Relaxed structures from a DFT study of Li on Al's site in Al7BN8 (Cm)

They can include metastable forms and reference structures, such as a clean host or a free molecule. Learned potentials proposed many of the starting structures, and made any amorphous part.

A periodic cell (Al104B15LiN120, charge -2), relaxed in r2SCAN with forces of up to 0.10 eV/Å left:
240
Lattice="9.7746 -9.1373 5.2844 -9.7746 -9.1373 -5.2844 4.8652 -9.1373 -10.5552" pbc="T T T"
Al -4.899 -18.278 -15.832
Al 0.038 -13.715 -13.151
Al 0.059 -22.85 -13.133
Al 0.062 -19.79 -13.141
N -1.837 -19.704 -13.081
Al 0 -16.79 -13.141
Al -4.813 -16.743 -13.141
N -1.845 -16.922 -12.904
N 0.829 -21.325 -12.291
N 0.658 -18.287 -12.266
B -2.424 -18.202 -12.252
Al -2.4 -15.268 -12.261
N -4.245 -15.223 -12.263
N 0.801 -15.242 -12.299
N 2.976 -21.309 -10.673
N 2.964 -15.235 -10.68
N -1.922 -12.184 -10.681
N -1.917 -18.293 -10.603
Al -0.026 -18.277 -10.556
Al -4.897 -15.226 -10.555
Al 4.861 -15.229 -10.552
Al -0.022 -12.19 -10.562
N 3.097 -24.335 -10.548
Al 0.13 -21.311 -10.536
N 3.129 -18.267 -10.533
N -1.772 -15.213 -10.512
Al 0.101 -15.234 -10.544
N 3.121 -12.194 -10.547
Al 2.483 -13.678 -9.652
Al 2.486 -10.693 -9.664
N 5.298 -25.931 -9.622
Al 2.484 -22.865 -9.644
N 5.473 -22.819 -9.637
N 0.619 -19.767 -9.63
Al 2.494 -19.757 -9.645
N 5.483 -19.817 -9.633
N 0.602 -16.776 -9.635
Al 2.48 -16.782 -9.645
N -4.281 -16.72 -9.628
Al -2.397 -16.717 -9.635
N 5.484 -16.724 -9.631
N -4.287 -13.723 -9.629
Al -2.406 -13.732 -9.636
N 0.602 -13.686 -9.642
N 5.486 -13.738 -9.635
N 0.599 -10.694 -9.643
N 5.485 -10.651 -9.636
Al 4.954 -22.862 -7.857
Al 0.073 -19.806 -7.857
Al 4.951 -19.784 -7.854
Al 9.824 -19.819 -7.859
Al 4.951 -16.76 -7.852
Al 0.066 -16.731 -7.858
Al 9.833 -16.743 -7.855
Al -4.817 -13.683 -7.851
Al 0.07 -13.709 -7.86
Al 4.954 -13.69 -7.856
Al 4.967 -10.657 -7.858
Al 0.067 -10.643 -7.862
N 3.033 -22.961 -7.801
N 7.899 -22.736 -7.813
N 7.908 -19.925 -7.796
N 3.034 -19.666 -7.794
N 3.032 -16.873 -7.797
N -1.85 -16.613 -7.787
N 7.915 -16.631 -7.798
N -1.85 -13.819 -7.791
N 7.916 -13.837 -7.79
N 3.037 -13.583 -7.818
N -6.738 -10.813 -7.828
N 3.037 -10.758 -7.829
Al -4.821 -10.657 -7.848
N -1.848 -10.531 -7.803
N 3.016 -7.464 -7.756
N 0.658 -21.316 -6.989
Al 2.498 -21.321 -6.984
N 5.695 -21.319 -7.011
B 7.324 -21.337 -7.005
N 10.407 -21.336 -6.998
N 0.818 -18.267 -7.014
B 2.447 -18.264 -6.991
N 5.537 -18.273 -6.984
Al 7.382 -18.276 -6.972
N 10.567 -18.283 -7.017
N -4.063 -15.217 -7.01
B -2.431 -15.22 -6.991
N 0.658 -15.222 -6.992
Al 2.501 -15.219 -6.981
N 5.706 -15.232 -7.012
B 7.343 -15.229 -6.993
N 10.423 -15.23 -6.999
B -7.313 -12.192 -7.003
N -4.228 -12.171 -6.988
Al -2.385 -12.171 -6.975
N 0.815 -12.173 -7.027
N 5.542 -12.18 -6.995
Al 7.384 -12.174 -6.977
B 2.464 -12.143 -7.015
N -4.05 -9.123 -7.012
B -2.435 -9.125 -6.993
N 0.656 -9.137 -6.99
Al 2.5 -9.125 -6.976
N 5.696 -9.136 -6.988
N 2.98 -12.135 -5.499
N 2.97 -18.261 -5.385
N 12.725 -18.299 -5.427
N -1.902 -15.221 -5.393
N 7.887 -15.244 -5.4
N -6.794 -12.206 -5.407
N -1.892 -9.131 -5.397
N 2.977 -6.081 -5.388
N 3.131 -21.318 -5.259
Al 5.008 -21.316 -5.251
Al 0.126 -18.275 -5.256
Al 4.871 -18.267 -5.267
Al -0.001 -15.218 -5.274
N 3.137 -15.21 -5.251
Al 9.791 -15.239 -5.269
Al -4.897 -12.166 -5.269
N -1.736 -12.176 -5.254
Al 0.139 -12.176 -5.259
Al 4.88 -12.186 -5.277
N -6.6 -9.223 -5.302
Al 0.001 -9.134 -5.273
Al 0.117 -6.091 -5.256
N 8.02 -18.271 -5.246
Al 9.908 -18.269 -5.247
Al 5.02 -15.216 -5.249
N 8.033 -12.175 -5.25
Al -4.798 -9.139 -5.248
N 3.133 -9.127 -5.246
Al 5.012 -9.135 -5.247
N 0.608 -19.825 -4.361
Al 2.488 -19.83 -4.366
N 5.493 -19.766 -4.351
Al 7.377 -19.763 -4.361
Al -2.392 -16.781 -4.369
Al 7.377 -16.78 -4.354
N 0.603 -16.724 -4.357
Al 12.343 -16.722 -4.355
N -4.261 -13.673 -4.355
Al -2.375 -13.663 -4.357
N 0.632 -13.727 -4.364
N 5.568 -13.68 -4.401
Al 7.418 -13.68 -4.377
Al 2.522 -13.65 -4.428
N -4.239 -10.686 -4.354
Al -2.378 -10.685 -4.365
Al -7.265 -10.6 -4.364
N 0.628 -10.632 -4.353
Al 2.514 -10.627 -4.358
N -4.281 -7.585 -4.362
Al -2.413 -7.581 -4.37
N 0.617 -7.634 -4.355
Al 2.498 -7.634 -4.36
N 0.613 -4.545 -4.355
Al 2.494 -4.534 -4.363
N 5.483 -16.772 -4.342
Al 2.481 -16.691 -4.344
N 10.421 -16.73 -4.349
N 10.377 -13.724 -4.348
N 5.482 -10.69 -4.34
Al 7.371 -10.703 -4.34
Li -7.314 -7.705 -4.314
N 3.202 -13.354 -2.795
Al 0.047 -16.802 -2.581
Al 9.86 -16.758 -2.577
Al 4.951 -16.725 -2.554
Al 0.146 -13.71 -2.568
Al 9.844 -13.692 -2.569
Al 4.981 -13.637 -2.631
Al 0.084 -10.669 -2.575
Al 4.942 -10.643 -2.566
Al 0.068 -7.597 -2.581
Al 4.957 -7.611 -2.571
Al 0.064 -4.585 -2.581
N -1.857 -16.883 -2.527
N 7.934 -16.865 -2.517
N 3.008 -16.651 -2.476
N -1.801 -13.585 -2.522
N 7.936 -13.575 -2.517
N -1.825 -10.781 -2.52
N 7.936 -10.779 -2.502
N 3.029 -10.41 -2.494
N 3.043 -7.699 -2.518
N -1.844 -7.49 -2.527
N -1.852 -4.701 -2.533
N 3.042 -4.445 -2.52
N 0.651 -18.302 -1.727
Al 2.495 -18.337 -1.659
N 0.828 -15.298 -1.713
Al -2.376 -15.222 -1.712
N 5.532 -15.188 -1.742
Al 7.375 -15.215 -1.705
N 10.586 -15.22 -1.722
B 12.221 -15.241 -1.708
B -2.407 -12.18 -1.718
N 0.679 -12.175 -1.708
N 5.754 -12.151 -1.722
B 7.345 -12.164 -1.701
Al 2.527 -12.086 -1.732
Al -2.378 -9.136 -1.707
N 0.818 -9.12 -1.736
B 2.466 -9.111 -1.734
N 5.546 -9.125 -1.711
Al 7.385 -9.13 -1.699
B -2.443 -6.103 -1.73
N 0.658 -6.089 -1.712
Al 2.5 -6.078 -1.697
Al -2.391 -3.058 -1.713
N 0.82 -3.059 -1.741
B 2.344 -15.585 -1.487
N 2.968 -15.174 -0.234
N 7.874 -12.187 -0.103
N 2.985 -9.122 -0.105
Al 4.83 -15.252 -0.026
N 8.016 -15.229 0.025
Al 0.009 -12.185 0
N 3.133 -12.165 0.017
Al 5.007 -12.192 0.013
Al 9.767 -12.188 0.011
Al 0.139 -9.132 0.02
Al 4.881 -9.135 0.005
N 8.022 -9.137 0.028
N 3.142 -6.09 0.028
Al 5.019 -6.081 0.031
Al 0.14 -3.048 0.022
Al 0.115 -15.257 0.058
Al 2.487 -13.701 0.862
N 5.477 -13.747 0.908
Al 7.36 -13.746 0.911
Al 2.501 -10.689 0.915
N 5.498 -10.639 0.918
Al 7.378 -10.632 0.914
Al 2.501 -7.579 0.917
N 5.504 -7.636 0.921
Al 2.502 -4.597 0.917
Al 9.838 -10.666 2.704
N 7.92 -10.551 2.751
B 7.337 -9.151 3.572

A periodic cell (Al104B15LiN120), relaxed in r2SCAN:
240
Lattice="9.7746 -9.1373 5.2844 -9.7746 -9.1373 -5.2844 4.8652 -9.1373 -10.5552" pbc="T T T"
N -1.55 -16.028 -13.616
Al -4.769 -16.738 -13.162
Al 0.066 -13.673 -13.131
N -1.885 -19.693 -13.026
N 0.807 -21.299 -12.306
N 0.604 -18.196 -12.327
N -4.2 -15.22 -12.286
N 0.915 -15.175 -12.29
Al -2.367 -15.035 -12.327
B -2.575 -18.706 -12.072
N 2.974 -21.307 -10.694
N -1.931 -18.339 -10.716
N 3.01 -15.222 -10.669
N 3.163 -24.329 -10.581
Al -0.004 -18.27 -10.599
N 3.12 -18.268 -10.56
Al -4.877 -15.222 -10.577
N -1.738 -15.236 -10.594
Al 0.148 -15.218 -10.574
Al -0.004 -12.16 -10.562
N -1.902 -12.134 -10.64
Al 0.128 -21.327 -10.546
N 3.147 -12.183 -10.544
Al 2.503 -22.875 -9.664
N 0.601 -19.763 -9.666
Al 2.489 -19.757 -9.666
N 0.599 -16.778 -9.668
Al 2.493 -16.776 -9.667
N -4.268 -16.73 -9.657
Al -2.398 -16.712 -9.69
N -4.257 -13.728 -9.655
Al -2.373 -13.725 -9.669
N 0.614 -13.674 -9.653
Al 2.499 -13.668 -9.662
Al 2.494 -10.69 -9.672
N 5.313 -25.947 -9.643
N 5.513 -22.81 -9.642
N 5.5 -19.823 -9.647
N 5.504 -16.735 -9.646
N 5.509 -13.737 -9.642
N 0.621 -10.671 -9.643
N 5.497 -10.649 -9.649
Al 4.954 -22.843 -7.862
Al 0.084 -19.809 -7.876
Al 4.961 -19.77 -7.863
Al 9.846 -19.791 -7.859
Al 4.957 -16.762 -7.872
Al 0.071 -16.74 -7.887
Al -4.798 -13.683 -7.877
Al 0.075 -13.711 -7.88
Al 4.955 -13.707 -7.875
Al -4.815 -10.654 -7.86
Al 4.938 -10.712 -7.894
Al 0.08 -10.637 -7.873
N 3.048 -22.968 -7.816
N 7.932 -19.843 -7.803
N 3.036 -19.66 -7.822
N 3.037 -16.875 -7.824
N -1.845 -16.635 -7.84
N 7.925 -16.606 -7.806
N -1.842 -13.833 -7.819
N 7.934 -13.845 -7.816
N 3.04 -13.575 -7.815
N -6.729 -10.779 -7.841
N 3.04 -10.785 -7.815
N -1.832 -10.523 -7.806
N 3.064 -7.483 -7.766
N 7.921 -22.484 -7.688
N 0.673 -21.32 -7.017
Al 2.516 -21.32 -7
N 5.696 -21.286 -7.012
N 10.447 -21.292 -6.986
B 7.36 -21.245 -6.976
N 0.823 -18.271 -7.038
B 2.458 -18.279 -7.028
N 5.548 -18.256 -6.993
N 10.594 -18.26 -7.025
Al 7.392 -18.238 -6.974
N -4.055 -15.225 -7.036
B -2.431 -15.22 -7.023
N 0.658 -15.229 -7.019
Al 2.498 -15.228 -7.019
N 5.711 -15.231 -7.023
B 7.351 -15.241 -7.013
N 10.429 -15.218 -7.004
Al 7.38 -12.261 -6.976
B -7.301 -12.172 -7.012
N -4.219 -12.172 -7.008
Al -2.38 -12.171 -7.003
N 0.829 -12.179 -7.028
B 2.455 -12.176 -7.023
N 5.544 -12.203 -6.998
N 5.742 -9.213 -6.984
N -4.04 -9.129 -7.029
B -2.409 -9.135 -7.006
N 0.679 -9.134 -7.009
Al 2.512 -9.131 -6.991
N 2.992 -18.28 -5.429
N 12.738 -18.295 -5.437
N -1.905 -15.226 -5.424
N 7.877 -15.232 -5.404
N -6.78 -12.198 -5.408
N 2.993 -12.179 -5.416
N -1.846 -9.158 -5.427
N 3 -6.09 -5.396
N 3.151 -21.316 -5.274
Al 5.029 -21.303 -5.26
Al 0.127 -18.28 -5.283
Al 4.895 -18.268 -5.277
Al 9.929 -18.252 -5.255
Al -0.012 -15.231 -5.308
N 3.138 -15.229 -5.292
Al 5.019 -15.233 -5.27
Al 9.789 -15.236 -5.278
Al -4.888 -12.169 -5.292
N -1.745 -12.181 -5.276
Al 0.123 -12.177 -5.278
Al 4.889 -12.195 -5.28
N 8.018 -12.208 -5.253
N -6.562 -9.219 -5.329
N 3.139 -9.15 -5.255
Al -4.75 -9.123 -5.261
Al 0.032 -9.146 -5.294
Al 0.173 -6.085 -5.267
N 8.039 -18.247 -5.249
Al 4.996 -9.148 -5.228
Al 2.49 -16.741 -4.451
N 0.626 -19.817 -4.381
Al 2.507 -19.833 -4.383
N 5.506 -19.756 -4.353
Al 7.39 -19.734 -4.353
Al -2.387 -16.781 -4.387
Al 7.388 -16.773 -4.356
N 0.617 -16.727 -4.388
N 10.445 -16.713 -4.358
Al 12.376 -16.71 -4.374
N -4.266 -13.677 -4.379
Al -2.393 -13.667 -4.394
N 0.613 -13.733 -4.385
Al 2.486 -13.726 -4.449
Al 7.388 -13.7 -4.357
N 10.391 -13.729 -4.361
N -4.256 -10.691 -4.358
Al -2.381 -10.684 -4.385
Al -7.265 -10.597 -4.411
N 0.628 -10.647 -4.362
Al 2.5 -10.639 -4.364
Li -7.393 -7.797 -4.401
N -4.088 -7.634 -4.406
Al -2.274 -7.597 -4.392
N 0.636 -7.645 -4.366
Al 2.514 -7.646 -4.371
N 0.647 -4.533 -4.369
Al 2.523 -4.528 -4.376
N 5.498 -16.763 -4.344
N 5.497 -13.693 -4.349
N 5.505 -10.701 -4.35
Al 7.382 -10.748 -4.322
Al -4.702 -7.488 -2.694
Al 0.06 -16.794 -2.61
Al 9.874 -16.753 -2.59
Al 4.974 -16.725 -2.556
N 3.016 -16.573 -2.584
N 3.015 -13.89 -2.569
Al -4.789 -13.709 -2.6
Al 0.051 -13.671 -2.61
Al 4.972 -13.74 -2.566
Al 9.857 -13.704 -2.581
N -1.847 -13.567 -2.551
Al 0.078 -10.664 -2.587
Al 4.962 -10.663 -2.568
Al -4.795 -10.617 -2.593
Al 0.112 -7.601 -2.581
Al 4.976 -7.626 -2.587
Al 0.123 -4.576 -2.587
N -1.837 -16.863 -2.549
N 7.941 -16.855 -2.519
N 7.926 -13.591 -2.516
N -1.842 -10.767 -2.532
N 7.938 -10.792 -2.516
N 3.051 -10.573 -2.523
N 3.062 -7.751 -2.528
N -1.787 -7.48 -2.525
N -1.774 -4.674 -2.515
N 3.064 -4.442 -2.532
B 2.34 -15.244 -2.212
N 0.877 -15.23 -1.814
N 0.668 -18.277 -1.741
Al 2.506 -18.271 -1.684
Al -2.373 -15.219 -1.723
Al 7.382 -15.229 -1.672
N 10.622 -15.227 -1.738
B 12.248 -15.242 -1.717
B -2.424 -12.16 -1.732
N 0.66 -12.189 -1.729
Al 2.493 -12.21 -1.69
N 5.709 -12.195 -1.734
B 7.356 -12.201 -1.708
Al -2.389 -9.103 -1.733
N 0.848 -9.144 -1.743
B 2.47 -9.147 -1.716
N 5.556 -9.142 -1.727
Al 7.395 -9.136 -1.716
B -2.371 -6.052 -1.715
N 0.7 -6.091 -1.72
Al 2.533 -6.092 -1.714
Al -2.356 -3.036 -1.716
N 0.851 -3.04 -1.75
N 5.51 -15.223 -1.641
N 7.899 -12.176 -0.136
N 3.003 -9.147 -0.136
Al 0.004 -18.282 -0.017
Al 0.206 -15.253 0.031
N 8.084 -15.212 0.021
Al 0.011 -12.188 -0.003
N 3.157 -12.227 0.025
Al 5.047 -12.201 0.037
Al 9.795 -12.18 -0.013
Al 0.139 -9.14 0.009
Al 4.9 -9.14 -0.007
N 8.028 -9.133 0.008
Al 0.032 -6.094 -0.007
N 3.158 -6.102 0.012
Al 5.03 -6.089 0.01
Al 0.158 -3.055 0.005
Al 4.954 -15.252 0.153
N 3.232 -15.292 0.811
Al 7.451 -13.727 0.93
Al 2.522 -10.693 0.909
N 5.516 -10.632 0.91
Al 7.398 -10.63 0.901
Al 2.518 -7.589 0.902
N 5.51 -7.637 0.908
Al 2.521 -4.606 0.892
N 5.602 -13.691 0.958
Al 2.522 -13.627 1.081
Al 9.866 -10.652 2.684
N 7.95 -10.532 2.737
Al 4.979 -7.595 2.69
B 7.352 -9.145 3.556

A periodic cell (Al104B15LiN120, charge +4), relaxed in r2SCAN:
240
Lattice="9.7746 -9.1373 5.2844 -9.7746 -9.1373 -5.2844 4.8652 -9.1373 -10.5552" pbc="T T T"
Li -3.095 -17.713 -13.998
N -1.623 -16.516 -13.705
Al 0.09 -19.771 -13.125
Al -4.975 -16.688 -13.108
Al 0.103 -13.679 -13.116
N -1.876 -19.678 -13.008
Al -2.378 -15.176 -12.407
N 0.806 -21.31 -12.285
N 0.646 -18.241 -12.283
N -4.214 -15.248 -12.291
N 0.861 -15.2 -12.285
B -2.571 -18.712 -12.002
N -1.933 -18.357 -10.688
N -1.755 -15.291 -10.665
N -1.908 -12.186 -10.708
N 3.135 -24.335 -10.564
N 2.961 -21.341 -10.64
Al 4.844 -21.331 -10.558
Al 0.001 -18.292 -10.559
Al -4.901 -15.23 -10.56
Al 0.129 -15.238 -10.554
N 2.983 -15.2 -10.642
Al -0.005 -12.175 -10.575
Al 0.111 -21.334 -10.53
N 3.121 -18.282 -10.502
Al 4.884 -15.202 -10.543
N 3.145 -12.16 -10.531
N 0.591 -16.787 -9.656
N -4.286 -16.733 -9.654
Al -2.417 -16.73 -9.683
Al -2.388 -13.768 -9.708
N -4.27 -13.736 -9.664
N 0.592 -13.68 -9.662
N 0.59 -10.678 -9.653
Al 2.459 -10.681 -9.666
N 5.246 -25.937 -9.568
Al 2.46 -22.889 -9.637
N 5.522 -22.85 -9.631
N 0.59 -19.782 -9.638
Al 2.473 -19.774 -9.627
N 5.504 -19.844 -9.647
Al 2.485 -16.776 -9.642
N 5.495 -16.717 -9.649
N 5.509 -13.696 -9.639
Al 2.48 -13.65 -9.649
N 5.543 -10.582 -9.625
Al 0.065 -19.815 -7.854
Al 4.945 -19.786 -7.868
Al 4.947 -16.757 -7.877
Al 0.06 -16.745 -7.876
N -1.856 -13.825 -7.854
Al -4.796 -13.679 -7.877
Al 0.058 -13.718 -7.884
Al 4.942 -13.693 -7.874
Al -4.824 -10.674 -7.897
Al 4.904 -10.703 -7.871
Al 0.072 -10.635 -7.881
N -1.865 -10.484 -7.896
N 3.019 -22.974 -7.792
Al 4.907 -22.871 -7.839
N 7.917 -19.908 -7.829
N 3.028 -19.675 -7.797
N 3.029 -16.876 -7.811
N -1.858 -16.633 -7.846
N 7.917 -16.607 -7.825
N 7.932 -13.834 -7.819
N 3.023 -13.556 -7.81
N 3.013 -10.758 -7.817
N 7.957 -22.629 -7.73
N -6.718 -10.66 -7.747
N 2.939 -7.481 -7.743
B -2.484 -9.127 -7.546
N -3.979 -9.115 -7.165
N 0.645 -21.323 -6.989
Al 2.484 -21.317 -6.969
N 5.7 -21.329 -7.033
B 7.342 -21.286 -6.97
N 10.444 -21.297 -7
N 0.813 -18.276 -7.028
B 2.445 -18.284 -7.022
N 5.541 -18.271 -7.024
Al 7.38 -18.255 -7.031
N 10.58 -18.266 -7.042
N -4.066 -15.221 -7.039
B -2.445 -15.232 -7.025
N 0.648 -15.229 -7.021
Al 2.486 -15.223 -7.024
N 5.703 -15.22 -7.042
B 7.34 -15.232 -7.033
N 10.421 -15.224 -7.004
Al 7.367 -12.272 -6.956
N -4.215 -12.155 -7.017
Al -2.384 -12.173 -7.014
N 0.801 -12.178 -7.036
B 2.437 -12.185 -7.019
N 5.533 -12.186 -6.997
B -7.313 -12.149 -6.985
N 5.743 -9.185 -6.987
N 0.593 -9.144 -6.95
Al 2.435 -9.147 -6.953
N 2.979 -18.277 -5.423
N 12.704 -18.292 -5.432
N -1.91 -15.236 -5.438
N 7.869 -15.218 -5.438
N 2.973 -12.169 -5.425
N -6.754 -12.103 -5.393
N 2.965 -6.084 -5.385
Al 5.001 -21.324 -5.271
Al 0.116 -18.279 -5.275
Al 4.874 -18.277 -5.317
N 8.022 -18.272 -5.31
Al 9.908 -18.262 -5.282
Al 14.581 -18.253 -5.271
Al -0.017 -15.232 -5.309
N 3.127 -15.221 -5.296
Al 5.002 -15.22 -5.3
Al 9.775 -15.233 -5.286
Al -4.851 -12.158 -5.295
N -1.739 -12.202 -5.282
Al 0.136 -12.187 -5.273
Al 4.87 -12.189 -5.279
Al -3.793 -9.148 -5.311
Al 0.164 -6.068 -5.252
N 3.13 -21.297 -5.24
N 8.004 -12.205 -5.243
Al -0.04 -9.166 -5.212
N 3.109 -9.14 -5.243
Al 4.969 -9.145 -5.216
N -1.893 -9.193 -4.996
N -6.752 -8.709 -5.043
Al 7.368 -19.775 -4.466
Al 7.373 -16.762 -4.484
Al 2.474 -16.731 -4.476
Al 2.478 -13.72 -4.46
N -6.455 -7.55 -4.531
N 0.617 -19.807 -4.351
Al 2.494 -19.799 -4.356
N 5.493 -19.77 -4.39
Al -2.394 -16.782 -4.388
N 5.491 -16.767 -4.403
N 0.61 -16.726 -4.376
N 10.407 -16.727 -4.368
Al 12.315 -16.713 -4.38
N -4.263 -13.663 -4.377
Al -2.388 -13.7 -4.394
N 0.612 -13.741 -4.373
N 5.487 -13.693 -4.363
Al 7.376 -13.702 -4.366
N -4.246 -10.667 -4.358
N 5.487 -10.697 -4.351
Al 2.487 -10.639 -4.354
N -3.981 -7.613 -4.354
Al 2.474 -7.639 -4.353
Al 2.498 -4.511 -4.354
N 10.363 -13.739 -4.347
Al 7.36 -10.765 -4.298
N 0.617 -10.665 -4.327
Al -7.233 -10.641 -4.319
N 0.582 -7.63 -4.328
N 0.622 -4.522 -4.345
Al -2.291 -10.825 -4.199
Al -2.126 -7.518 -4.216
N 7.916 -16.909 -2.616
Al 0.043 -16.78 -2.609
Al 9.876 -16.77 -2.596
Al 4.96 -16.706 -2.644
N 3.028 -16.543 -2.578
N 3.019 -13.882 -2.565
Al -4.787 -13.711 -2.594
Al 0.046 -13.677 -2.604
Al 4.973 -13.73 -2.589
Al 9.828 -13.693 -2.571
Al 4.946 -10.656 -2.57
Al -4.602 -7.574 -2.641
Al 4.956 -7.622 -2.581
Al 0.099 -4.551 -2.568
N -1.843 -16.866 -2.543
N -1.844 -13.587 -2.54
N 7.905 -13.609 -2.521
N 7.916 -10.81 -2.495
Al 0.108 -10.678 -2.543
N 3.042 -10.569 -2.52
N 3.034 -7.73 -2.518
Al 0.135 -7.582 -2.517
N -1.819 -4.669 -2.516
N 3.057 -4.38 -2.507
N -1.819 -10.839 -2.4
N -1.778 -7.438 -2.387
B 2.336 -15.207 -2.22
N 0.89 -15.232 -1.783
N 0.678 -18.241 -1.687
Al 2.495 -18.139 -1.685
N 5.522 -15.25 -1.691
Al 7.402 -15.252 -1.708
Al -2.386 -15.225 -1.72
N 10.565 -15.225 -1.728
B 12.184 -15.242 -1.694
B -2.414 -12.178 -1.671
N 0.666 -12.212 -1.701
Al 2.489 -12.201 -1.715
N 5.693 -12.203 -1.738
B 7.334 -12.193 -1.705
Al -2.351 -9.134 -1.669
N 0.841 -9.139 -1.714
B 2.458 -9.109 -1.703
N 5.543 -9.14 -1.73
Al 7.381 -9.135 -1.712
B -2.37 -6.065 -1.66
Al 2.526 -6.053 -1.705
N 0.694 -6.049 -1.698
Al -2.355 -3.018 -1.706
N 0.855 -3.007 -1.725
N 7.855 -12.186 -0.114
N 3 -9.108 -0.14
Al 0.149 -15.276 0.035
N 8.061 -15.21 0.012
N 3.156 -12.185 0.006
Al 5.042 -12.193 0.019
Al 9.77 -12.172 0.013
Al 0.13 -9.136 0.037
Al 4.902 -9.127 -0.01
N 8.019 -9.136 0.01
N 3.158 -6.056 0.013
Al 5.029 -6.079 0.01
Al 0.154 -3.015 0.024
Al 5.124 -15.338 0.07
N 5.478 -13.766 0.925
Al 7.419 -13.727 0.927
Al 2.518 -10.619 0.88
N 5.501 -10.64 0.907
Al 7.386 -10.619 0.91
N 5.506 -7.631 0.905
Al 2.509 -7.547 0.893
Al 2.519 -4.579 0.908
Al 2.399 -13.311 1.166
Al 4.973 -10.658 2.687
Al 9.864 -10.624 2.709
N 7.947 -10.518 2.748
Al 4.969 -7.591 2.681
B 7.335 -9.148 3.551
